Relaxed structures from a DFT study of these cases:
- W on Ga's site with added H near the interface of amorphous Al2O3 on β-Ga2O3(-201)
- W on Ga's site near the interface of amorphous Al2O3 on β-Ga2O3(-201)

They can include metastable forms and reference structures, such as a clean host or a free molecule. Learned potentials proposed many of the starting structures, and made any amorphous part.

A periodic cell (Al48Ga59O162W, charge +1, net moment 2 μB), relaxed in r2SCAN:
270
Lattice="10.5862 0 0 0.3246 10.5813 0 0 0 25.3893" pbc="T T T"
Al 0.462 9.94 0.024
Ga 5.973 8.685 0.125
Ga 3.682 6.663 0.211
Ga 9.881 2.262 0.342
Ga 7.83 0.148 0.415
Ga 1.692 4.24 0.439
O 3.379 4.862 0.826
O 5.449 6.948 0.79
O 7.604 9.083 1.043
O 0.985 2.68 1.092
O 0.399 5.521 1.074
O 4.766 9.955 1.104
O 9.593 0.474 1.179
O 3.883 1.915 1.237
O 6.209 4.024 1.159
O 8.39 6.14 1.162
O 6.654 1.436 1.266
O 2.615 7.694 1.284
O 10.49 8.496 1.308
O 1.851 10.435 1.312
O 8.82 3.389 1.413
Ga 6.462 5.887 2.016
Ga 4.345 3.765 2.081
Ga 2.083 1.605 2.225
Ga 1.042 7.187 2.233
Ga 8.695 8.027 2.18
Ga 3.218 9.28 2.156
Ga 5.075 0.794 2.41
Ga 7.275 2.901 2.474
Ga 9.389 4.95 2.47
Ga 10.846 10.117 2.622
O 4.946 5.31 3.132
O 2.772 3.211 3.168
O 7.129 7.361 3.16
O 3.322 0.388 3.295
O 5.511 2.528 3.33
O 9.9 6.72 3.256
O 7.674 4.641 3.355
O 2.072 6.04 3.433
O 4.287 8.197 3.423
O 1.495 8.836 3.401
O 0.636 1.077 3.493
O 9.268 9.447 3.461
O 6.455 10.263 3.516
O 8.327 1.774 3.604
O 10.524 3.939 3.576
Ga 3.788 6.501 3.943
Ga 5.992 8.538 4.004
Ga 7.8 0.105 4.143
Ga 10.015 2.269 4.136
Ga 1.666 4.362 4.06
Ga 3.199 0.529 5.144
Ga 9.761 6.895 5.119
Ga 5.387 2.654 5.18
Ga 7.572 4.777 5.196
Ga 1.387 8.966 5.231
O 4.894 0.972 5.726
O 9.27 5.226 5.737
O 7.076 3.098 5.759
O 0.85 7.298 5.753
O 3.064 9.448 5.765
O 4.235 3.847 5.936
O 1.502 4.5 5.932
O 6.421 5.97 5.94
O 3.671 6.616 5.863
O 8.616 8.065 5.946
O 5.866 8.718 5.896
O 7.692 0.27 5.989
O 2.071 1.725 5.96
O 9.878 2.403 5.99
O 10.806 10.172 5.99
Ga 4.868 5.387 6.919
Ga 1.91 6.242 6.937
Ga 7.063 7.498 6.943
Ga 4.111 8.359 6.927
Ga 0.508 1.154 6.966
Ga 8.114 2.038 6.998
Ga 2.691 3.256 6.955
Ga 10.3 4.158 6.974
Ga 9.232 9.603 6.969
Ga 6.26 10.492 6.96
O 9.323 0.79 7.995
O 6.561 1.449 8.008
O 0.928 2.919 7.985
O 8.747 3.578 8.017
O 3.121 5.029 7.968
O 0.369 5.669 8.018
O 5.289 7.13 7.963
O 2.54 7.781 7.974
O 7.462 9.24 7.981
O 4.726 9.896 7.986
O 1.546 0.101 8.22
O 3.728 2.209 8.22
O 5.89 4.34 8.225
O 8.086 6.436 8.22
O 10.259 8.541 8.225
Ga 1.377 8.993 8.701
Ga 3.253 0.518 8.756
Ga 5.42 2.651 8.78
Ga 7.587 4.766 8.792
Ga 9.782 6.856 8.78
Ga 9.189 0.937 9.839
Ga 0.784 3.069 9.831
Ga 3.022 5.119 9.811
Ga 5.212 7.26 9.813
Ga 7.348 9.389 9.832
O 0.299 1.385 10.396
O 2.484 3.481 10.41
O 6.883 7.708 10.42
O 9.035 9.835 10.406
O 4.663 5.625 10.454
O 5.878 0.027 10.598
O 3.113 0.645 10.63
O 8.035 2.133 10.621
O 10.204 4.245 10.628
O 4.068 8.478 10.599
O 1.247 9.105 10.6
O 5.294 2.793 10.652
O 7.473 4.908 10.667
O 1.837 6.302 10.666
O 9.686 7.005 10.659
Ga 1.344 0.357 11.616
Ga 6.497 1.552 11.65
Ga 4.691 10.036 11.625
Ga 3.542 2.429 11.656
Ga 8.656 3.654 11.658
Ga 5.711 4.538 11.697
Ga 0.197 5.733 11.711
Ga 7.891 6.644 11.697
W 2.437 7.861 11.68
Ga 10.034 8.765 11.653
O 1.995 1.835 12.645
O 10.724 10.294 12.609
O 4.738 1.185 12.71
O 6.932 3.306 12.736
O 4.137 3.974 12.662
O 6.34 6.071 12.698
O 8.521 8.185 12.669
O 2.895 9.625 12.673
O 7.538 0.458 12.827
O 9.724 2.586 12.826
O 9.111 5.42 12.776
O 0.65 7.519 12.797
O 5.694 8.924 12.83
O 1.313 4.696 12.85
O 3.505 6.838 12.995
Ga 9.233 0.909 13.36
Ga 0.82 3.02 13.407
Ga 7.374 9.376 13.431
Ga 2.978 5.117 13.504
Ga 5.231 7.281 13.495
Al 4.665 1.226 14.524
Al 6.883 3.395 14.544
Al 2.787 9.763 14.464
Al 9.127 5.506 14.61
Al 0.546 7.649 14.638
O 4.45 10.165 14.93
O 6.295 1.77 14.99
O 1.288 0.283 15.134
O 8.544 3.883 15.068
O 10.768 5.975 15.116
O 9.085 0.994 15.188
O 0.741 2.952 15.23
O 5.664 4.548 15.214
O 2.157 8.254 15.156
O 2.885 5.067 15.296
O 8.001 6.691 15.314
O 5.331 7.385 15.329
O 7.258 9.506 15.264
O 3.522 2.329 15.352
O 9.974 8.772 15.403
Al 1.849 1.741 16.025
Al 6.433 6.084 15.951
Al 7.295 0.696 16.128
Al 4.067 3.902 16.125
Al 9.632 2.752 16.225
Al 5.558 9.071 16.18
Al 10.485 10.373 16.192
Al 8.452 8.308 16.447
Al 1.348 5.156 16.467
Al 2.335 8.323 16.983
O 5.632 0.148 17.055
O 0.105 1.397 17.126
O 7.962 2.279 17.054
O 10.464 4.189 17.196
O 8.716 10.217 17.241
O 1.49 6.794 17.335
O 6.742 8.089 17.344
O 3.944 9.066 17.253
O 2.637 4.166 17.442
O 6.936 5.25 17.408
O 1.038 9.484 17.444
O 2.601 1.052 17.55
O 5.089 3.521 17.673
O 9.305 7.195 17.706
Al 4.088 0.156 17.927
Al 6.973 3.406 18.107
Al 1.072 0.448 18.297
Al 8.218 5.938 18.381
Al 3.803 4.113 18.739
Al 0.322 7.415 18.702
Al 7.79 0.531 18.84
Al 10.213 4.096 18.934
O 8.461 4.245 19
Al 6.621 8.265 19.126
O 6.622 1.908 19.168
O 10.698 5.742 19.56
O 2.099 7.905 19.608
O 4.367 0.443 19.672
O 4.168 5.563 19.662
O 7.48 6.803 19.73
O 4.915 8.34 19.711
O 7.542 9.627 19.714
O 9.149 0.685 19.892
O 0.469 2.863 19.858
O 10.297 8.583 19.924
O 1.17 0.168 19.961
O 3.486 2.932 20.009
Al 3.601 7.176 20.12
Al 5.213 2.063 20.286
Al 1.939 3.061 20.829
Al 4.41 9.711 20.802
Al 10.53 1.269 20.912
Al 1.229 9.1 20.854
Al 9.056 9.598 20.877
O 5.814 3.718 20.965
Al 5.029 5.297 21.342
Al 0.326 5.817 21.312
Al 7.986 6.492 21.406
O 1.663 4.654 21.673
O 9.242 5.235 21.842
O 4.085 6.859 21.803
O 2.911 9.418 21.769
O 8.645 8.029 21.931
O 10.6 10.234 21.926
O 5.397 1.472 21.981
O 1.57 1.816 21.961
O 0.909 7.324 21.998
O 6.405 6.236 22.082
O 5.542 9.313 22.089
O 9.496 2.207 22.238
O 8.143 10.548 22.319
Al 6.16 0.065 22.75
Al 5.609 3.134 22.764
O 4.29 4.405 22.766
Al 5.482 7.639 22.831
Al 8.893 3.732 22.9
Al 9.258 0.646 23.218
Al 2.65 4.756 23.173
O 7.194 3.704 23.491
Al 3.103 9.406 23.56
Al 1.74 1.715 23.684
Al 0.98 7.369 23.733
Al 8.626 8.288 23.68
O 6.917 7.96 23.998
O 3.057 0.526 24.104
O 2.064 3.402 24.155
O 2.191 6.128 24.218
O 9.867 7.039 24.24
O 4.266 8.152 24.193
O 1.525 8.95 24.264
O 0.237 1.026 24.363
O 5.272 2.419 24.411
O 9.757 4.141 24.414
O 9.41 9.727 24.407
O 6.203 10.498 24.507
O 8.26 1.673 24.679
Al 4.49 0.973 25.143
Al 6.822 2.883 25.144
Al 9.584 5.656 25.295

A periodic cell (Al48Ga59O162W, net moment 1 μB), relaxed in r2SCAN:
270
Lattice="10.5862 0 0 0.3246 10.5813 0 0 0 25.3893" pbc="T T T"
Al 0.46 9.937 0.029
Ga 5.97 8.682 0.128
Ga 3.679 6.66 0.219
Ga 9.877 2.258 0.347
Ga 7.826 0.146 0.419
Ga 1.689 4.238 0.446
O 3.378 4.858 0.824
O 5.448 6.943 0.788
O 7.604 9.079 1.039
O 0.982 2.674 1.088
O 0.398 5.519 1.073
O 4.763 9.954 1.104
O 9.59 0.472 1.179
O 3.88 1.913 1.239
O 6.204 4.022 1.161
O 8.387 6.136 1.162
O 6.651 1.436 1.266
O 2.609 7.695 1.283
O 10.488 8.495 1.309
O 1.848 10.432 1.312
O 8.809 3.389 1.407
Ga 6.456 5.884 2.023
Ga 4.341 3.763 2.087
Ga 2.078 1.603 2.229
Ga 1.039 7.188 2.244
Ga 8.691 8.025 2.185
Ga 3.213 9.278 2.166
Ga 5.068 0.794 2.42
Ga 7.269 2.9 2.483
Ga 9.38 4.949 2.478
Ga 10.842 10.115 2.627
O 4.939 5.31 3.13
O 2.764 3.212 3.162
O 7.122 7.361 3.156
O 3.316 0.387 3.296
O 5.503 2.528 3.333
O 9.894 6.719 3.258
O 7.664 4.641 3.356
O 2.073 6.033 3.425
O 4.288 8.189 3.415
O 1.49 8.835 3.404
O 0.629 1.078 3.488
O 9.26 9.448 3.456
O 6.456 10.255 3.507
O 8.326 1.766 3.597
O 10.523 3.931 3.566
Ga 3.784 6.498 3.956
Ga 5.988 8.535 4.015
Ga 10.01 2.267 4.146
Ga 1.661 4.36 4.069
Ga 7.794 0.102 4.153
Ga 9.749 6.893 5.13
Ga 3.189 0.533 5.154
Ga 5.374 2.659 5.191
Ga 7.555 4.779 5.205
Ga 1.378 8.965 5.242
O 4.893 0.968 5.71
O 7.071 3.091 5.747
O 9.261 5.216 5.72
O 0.846 7.29 5.736
O 3.063 9.443 5.747
O 4.22 3.856 5.932
O 1.491 4.498 5.931
O 6.404 5.973 5.94
O 3.663 6.616 5.862
O 8.599 8.067 5.939
O 5.859 8.717 5.896
O 7.683 0.268 5.993
O 2.057 1.734 5.951
O 9.867 2.4 5.993
O 10.79 10.177 5.979
Ga 4.849 5.392 6.939
Ga 1.896 6.241 6.949
Ga 4.098 8.362 6.934
Ga 0.501 1.152 6.977
Ga 8.103 2.037 7.009
Ga 2.678 3.263 6.969
Ga 10.284 4.154 6.98
Ga 7.05 7.498 6.957
Ga 9.225 9.598 6.98
Ga 6.251 10.494 6.968
O 9.314 0.786 8
O 6.545 1.455 8.001
O 0.915 2.915 7.988
O 8.727 3.581 8.008
O 3.104 5.033 7.978
O 0.342 5.669 7.992
O 5.274 7.134 7.97
O 2.526 7.788 7.953
O 7.453 9.239 7.986
O 4.714 9.905 7.969
O 1.546 0.089 8.2
O 3.726 2.203 8.196
O 5.886 4.335 8.212
O 8.082 6.431 8.209
O 10.257 8.529 8.207
Ga 1.37 8.986 8.727
Ga 3.244 0.518 8.761
Ga 5.404 2.656 8.787
Ga 7.574 4.769 8.801
Ga 9.777 6.853 8.795
Ga 0.781 3.058 9.846
Ga 2.964 5.154 9.842
Ga 5.168 7.277 9.833
Ga 7.341 9.376 9.848
Ga 9.19 0.921 9.854
O 0.297 1.374 10.405
O 2.486 3.471 10.396
O 4.643 5.621 10.443
O 6.859 7.696 10.419
O 9.03 9.821 10.413
O 5.885 0.029 10.604
O 3.123 0.683 10.617
O 8.034 2.122 10.625
O 5.297 2.793 10.65
O 10.18 4.223 10.623
O 1.716 6.265 10.607
O 4.069 8.548 10.571
O 1.218 9.149 10.588
O 7.457 4.898 10.668
O 9.635 6.999 10.658
Ga 1.352 0.323 11.619
Ga 3.53 2.42 11.647
Ga 4.686 10.044 11.637
Ga 6.495 1.55 11.653
Ga 8.65 3.649 11.664
Ga 5.692 4.541 11.694
Ga 0.208 5.724 11.693
Ga 7.884 6.638 11.698
W 2.445 7.879 11.677
Ga 10.051 8.744 11.656
O 1.988 1.827 12.646
O 10.721 10.274 12.634
O 4.752 1.188 12.717
O 6.929 3.297 12.738
O 4.138 3.944 12.666
O 6.339 6.06 12.705
O 8.519 8.176 12.674
O 2.944 9.697 12.667
O 7.529 0.452 12.842
O 9.711 2.574 12.84
O 9.101 5.397 12.777
O 0.622 7.475 12.785
O 5.691 8.91 12.843
O 1.301 4.674 12.863
O 3.516 6.789 13.024
Ga 9.229 0.892 13.359
Ga 0.814 3.002 13.406
Ga 7.369 9.361 13.427
Ga 2.974 5.101 13.491
Ga 5.208 7.266 13.498
Al 2.802 9.75 14.44
Al 4.674 1.216 14.522
Al 6.885 3.382 14.538
Al 9.135 5.488 14.603
Al 0.553 7.631 14.606
O 6.301 1.761 15.008
O 4.461 10.158 14.952
O 1.3 0.254 15.149
O 8.542 3.868 15.085
O 0.185 5.964 15.126
O 2.161 8.244 15.142
O 9.089 0.98 15.195
O 0.738 2.921 15.235
O 5.667 4.53 15.221
O 2.878 5.033 15.295
O 8.014 6.673 15.324
O 5.345 7.373 15.341
O 7.268 9.494 15.268
O 3.529 2.309 15.364
O 9.988 8.753 15.403
Al 6.439 6.065 15.942
Al 1.858 1.719 16.022
Al 7.311 0.673 16.123
Al 4.067 3.889 16.122
Al 9.642 2.73 16.225
Al 5.57 9.057 16.179
Al 10.5 10.353 16.183
Al 8.464 8.293 16.439
Al 1.356 5.146 16.461
Al 2.344 8.309 16.955
O 5.65 0.129 17.075
O 0.112 1.373 17.134
O 7.977 2.249 17.083
O 10.473 4.173 17.198
O 8.73 10.197 17.242
O 1.51 6.783 17.343
O 3.951 9.048 17.26
O 6.936 5.24 17.411
O 6.757 8.081 17.351
O 2.641 4.159 17.455
O 1.045 9.455 17.454
O 2.608 1.034 17.556
O 5.094 3.51 17.68
O 9.316 7.186 17.71
Al 4.096 0.14 17.926
Al 6.978 3.399 18.107
Al 1.081 0.423 18.295
Al 8.218 5.937 18.377
Al 3.81 4.108 18.741
Al 0.335 7.419 18.695
Al 7.797 0.537 18.823
Al 10.22 4.096 18.931
O 8.467 4.247 19.003
Al 6.63 8.268 19.123
O 6.625 1.909 19.181
O 10.708 5.741 19.561
O 2.101 7.896 19.632
O 4.368 0.438 19.675
O 4.177 5.557 19.669
O 7.485 6.802 19.731
O 4.923 8.336 19.718
O 7.546 9.632 19.713
O 9.148 0.685 19.893
O 0.469 2.865 19.867
O 10.3 8.58 19.927
O 1.171 0.163 19.964
O 3.49 2.931 20.018
Al 3.609 7.17 20.12
Al 5.215 2.059 20.29
Al 1.941 3.061 20.832
Al 4.412 9.707 20.804
Al 10.53 1.268 20.909
Al 1.23 9.095 20.859
Al 9.057 9.602 20.871
O 5.817 3.715 20.978
Al 5.033 5.294 21.347
Al 0.33 5.817 21.31
Al 7.989 6.492 21.404
O 1.667 4.654 21.678
O 9.244 5.236 21.844
O 4.089 6.857 21.807
O 2.914 9.42 21.776
O 8.644 8.031 21.933
O 10.6 10.235 21.927
O 5.395 1.47 21.986
O 1.573 1.815 21.965
O 0.905 7.322 22.007
O 6.41 6.235 22.084
O 5.545 9.311 22.091
O 9.497 2.207 22.241
O 8.143 10.549 22.321
Al 6.16 0.064 22.753
Al 5.61 3.132 22.771
O 4.293 4.406 22.775
Al 5.484 7.638 22.834
Al 8.893 3.732 22.901
Al 9.26 0.644 23.219
Al 2.651 4.755 23.179
O 7.195 3.703 23.498
Al 3.102 9.406 23.565
Al 1.739 1.714 23.688
Al 0.977 7.367 23.74
Al 8.625 8.287 23.682
O 6.917 7.958 24
O 3.057 0.526 24.109
O 2.063 3.402 24.159
O 2.192 6.129 24.22
O 9.864 7.036 24.244
O 4.267 8.154 24.194
O 1.524 8.949 24.267
O 0.237 1.024 24.363
O 5.274 2.416 24.416
O 9.758 4.141 24.413
O 9.411 9.725 24.407
O 6.203 10.495 24.508
O 8.259 1.669 24.68
Al 4.492 0.969 25.151
Al 6.823 2.881 25.154
Al 9.582 5.653 25.3

A periodic cell (Al48Ga59O162W, net moment 3 μB), relaxed in r2SCAN:
270
Lattice="10.5862 0 0 0.3246 10.5813 0 0 0 25.3893" pbc="T T T"
Al 0.463 9.942 0.028
Ga 5.972 8.687 0.126
Ga 3.681 6.665 0.217
Ga 9.88 2.262 0.346
Ga 7.83 0.151 0.418
Ga 1.692 4.242 0.444
O 3.38 4.863 0.823
O 5.45 6.947 0.787
O 7.607 9.083 1.038
O 0.985 2.679 1.087
O 0.4 5.523 1.072
O 4.766 9.958 1.103
O 9.593 0.476 1.178
O 3.883 1.917 1.238
O 6.206 4.027 1.16
O 8.39 6.141 1.161
O 6.654 1.44 1.264
O 2.612 7.7 1.282
O 10.491 8.498 1.308
O 1.851 10.436 1.312
O 8.812 3.394 1.405
Ga 6.458 5.889 2.022
Ga 4.343 3.768 2.086
Ga 2.081 1.607 2.228
Ga 1.042 7.192 2.243
Ga 8.694 8.029 2.183
Ga 3.216 9.281 2.165
Ga 5.071 0.797 2.418
Ga 7.272 2.904 2.481
Ga 9.383 4.954 2.477
Ga 10.845 10.118 2.626
O 4.941 5.315 3.13
O 2.766 3.216 3.161
O 7.125 7.365 3.155
O 3.319 0.39 3.295
O 5.506 2.532 3.331
O 9.898 6.723 3.257
O 7.668 4.644 3.355
O 2.076 6.037 3.424
O 4.291 8.193 3.414
O 1.493 8.838 3.404
O 0.632 1.081 3.486
O 9.263 9.451 3.454
O 6.459 10.259 3.506
O 8.33 1.77 3.594
O 10.526 3.935 3.564
Ga 3.786 6.502 3.957
Ga 5.99 8.539 4.014
Ga 10.013 2.271 4.143
Ga 1.664 4.364 4.067
Ga 7.797 0.106 4.15
Ga 9.754 6.895 5.129
Ga 3.194 0.534 5.152
Ga 5.378 2.66 5.189
Ga 7.559 4.781 5.204
Ga 1.383 8.967 5.243
O 4.897 0.97 5.708
O 7.076 3.093 5.745
O 9.266 5.218 5.717
O 0.851 7.291 5.736
O 3.068 9.444 5.746
O 2.062 1.735 5.949
O 4.224 3.858 5.927
O 1.495 4.501 5.929
O 6.407 5.976 5.936
O 3.665 6.62 5.863
O 8.603 8.069 5.937
O 5.863 8.72 5.894
O 7.688 0.27 5.99
O 9.872 2.402 5.99
O 10.794 10.179 5.977
Ga 4.854 5.394 6.937
Ga 4.1 8.365 6.938
Ga 0.506 1.153 6.975
Ga 8.108 2.039 7.005
Ga 2.683 3.266 6.965
Ga 10.29 4.156 6.977
Ga 1.9 6.246 6.953
Ga 7.054 7.499 6.954
Ga 9.229 9.6 6.978
Ga 6.256 10.495 6.965
O 9.319 0.788 7.996
O 6.551 1.455 7.998
O 0.921 2.918 7.984
O 8.733 3.582 8.005
O 3.111 5.033 7.974
O 0.346 5.671 7.991
O 5.279 7.134 7.968
O 2.525 7.796 7.957
O 7.457 9.24 7.982
O 4.718 9.907 7.968
O 1.551 0.091 8.198
O 3.733 2.204 8.191
O 5.892 4.335 8.206
O 8.087 6.431 8.205
O 10.261 8.53 8.204
Ga 1.37 8.992 8.738
Ga 3.248 0.522 8.759
Ga 5.411 2.656 8.784
Ga 7.579 4.769 8.799
Ga 9.78 6.855 8.793
Ga 9.19 0.928 9.85
Ga 0.785 3.065 9.841
Ga 2.981 5.14 9.841
Ga 5.187 7.268 9.833
Ga 7.339 9.379 9.844
O 0.294 1.386 10.4
O 2.494 3.46 10.389
O 4.657 5.613 10.438
O 6.876 7.693 10.413
O 9.024 9.831 10.408
O 5.879 0.025 10.601
O 3.126 0.673 10.615
O 8.034 2.128 10.621
O 5.3 2.791 10.646
O 10.189 4.234 10.619
O 1.747 6.26 10.606
O 4.079 8.524 10.573
O 1.192 9.181 10.587
O 7.465 4.9 10.664
O 9.652 7.002 10.656
Ga 1.339 0.335 11.62
Ga 6.493 1.55 11.647
Ga 3.534 2.414 11.647
Ga 4.678 10.034 11.631
Ga 8.655 3.656 11.658
Ga 5.697 4.542 11.7
Ga 0.224 5.735 11.683
Ga 7.896 6.64 11.698
W 2.431 7.897 11.683
Ga 10.046 8.764 11.657
O 1.984 1.838 12.64
O 10.71 10.293 12.639
O 4.748 1.181 12.713
O 6.933 3.301 12.735
O 4.145 3.932 12.667
O 6.357 6.06 12.707
O 8.515 8.186 12.667
O 2.915 9.713 12.671
O 7.524 0.46 12.841
O 9.71 2.587 12.838
O 9.116 5.409 12.772
O 0.615 7.514 12.79
O 5.685 8.915 12.841
O 1.304 4.687 12.862
O 3.547 6.763 13
Ga 9.221 0.908 13.361
Ga 0.814 3.015 13.403
Ga 7.364 9.369 13.424
Ga 2.985 5.101 13.485
Ga 5.214 7.263 13.492
Al 2.8 9.759 14.444
Al 4.673 1.221 14.518
Al 6.886 3.389 14.534
Al 9.139 5.497 14.599
Al 0.552 7.644 14.609
O 6.299 1.768 15.004
O 4.46 10.164 14.95
O 8.543 3.878 15.08
O 0.188 5.974 15.123
O 2.164 8.25 15.143
O 1.298 0.262 15.154
O 9.087 0.992 15.197
O 0.737 2.928 15.232
O 5.668 4.537 15.218
O 2.878 5.035 15.29
O 8.017 6.681 15.322
O 5.351 7.38 15.336
O 7.268 9.503 15.265
O 3.529 2.314 15.363
O 9.987 8.763 15.406
Al 6.442 6.071 15.938
Al 1.857 1.728 16.022
Al 7.309 0.683 16.123
Al 4.067 3.895 16.119
Al 9.64 2.739 16.222
Al 5.571 9.063 16.175
Al 10.5 10.364 16.183
Al 8.464 8.302 16.437
Al 1.358 5.154 16.456
Al 2.345 8.317 16.956
O 5.65 0.138 17.072
O 0.111 1.383 17.135
O 7.975 2.261 17.079
O 10.474 4.182 17.195
O 8.729 10.208 17.242
O 1.511 6.79 17.341
O 6.759 8.09 17.35
O 3.952 9.055 17.259
O 6.936 5.249 17.409
O 2.642 4.166 17.453
O 1.045 9.462 17.455
O 2.609 1.042 17.555
O 5.095 3.517 17.677
O 9.317 7.195 17.709
Al 4.096 0.147 17.924
Al 6.978 3.407 18.105
Al 1.082 0.431 18.294
Al 8.219 5.945 18.374
Al 3.81 4.114 18.738
Al 0.336 7.426 18.693
Al 7.797 0.544 18.823
Al 10.221 4.104 18.928
O 8.468 4.255 19.001
Al 6.631 8.275 19.122
O 6.626 1.916 19.179
O 10.71 5.748 19.559
O 2.103 7.903 19.631
O 4.37 0.444 19.673
O 4.178 5.563 19.668
O 7.486 6.809 19.729
O 4.925 8.342 19.717
O 7.547 9.639 19.714
O 9.149 0.692 19.893
O 0.469 2.872 19.866
O 10.302 8.587 19.926
O 1.172 0.171 19.963
O 3.492 2.938 20.016
Al 3.61 7.177 20.119
Al 5.216 2.065 20.288
Al 1.942 3.068 20.83
Al 4.413 9.714 20.802
Al 10.532 1.275 20.907
Al 1.232 9.102 20.857
Al 9.058 9.608 20.87
O 5.818 3.721 20.977
Al 5.034 5.3 21.346
Al 0.332 5.823 21.308
Al 7.991 6.498 21.402
O 1.668 4.66 21.677
O 9.246 5.241 21.842
O 4.091 6.863 21.806
O 2.916 9.426 21.775
O 8.646 8.036 21.931
O 10.602 10.241 21.926
O 5.397 1.476 21.985
O 1.575 1.822 21.963
O 0.907 7.327 22.006
O 6.412 6.241 22.083
O 5.546 9.318 22.09
O 9.499 2.213 22.24
O 8.145 10.555 22.321
Al 6.162 0.07 22.751
Al 5.612 3.138 22.769
O 4.295 4.412 22.774
Al 5.486 7.643 22.832
Al 8.895 3.739 22.9
Al 9.262 0.649 23.217
Al 2.653 4.761 23.177
O 7.198 3.708 23.497
Al 3.105 9.411 23.564
Al 1.741 1.72 23.686
Al 0.98 7.372 23.739
Al 8.627 8.292 23.68
O 6.919 7.964 23.998
O 3.059 0.532 24.108
O 2.065 3.407 24.157
O 2.194 6.134 24.22
O 9.867 7.042 24.244
O 4.269 8.159 24.194
O 1.527 8.954 24.266
O 0.239 1.029 24.363
O 5.276 2.422 24.415
O 9.76 4.146 24.412
O 9.413 9.73 24.406
O 6.205 10.501 24.507
O 8.261 1.675 24.679
Al 4.494 0.975 25.149
Al 6.825 2.887 25.152
Al 9.585 5.658 25.299
